Simulation summary

1. MgBeTe2 (I-42d), at 300 K: r2SCAN+rVV10 cubic anharmonic force as a percentage of the harmonic force at classical thermal displacements 20, percentage contribution of four-phonon processes to the scattering of heat-carrying phonons 13, percentage contribution of tunneling to thermal conductivity 1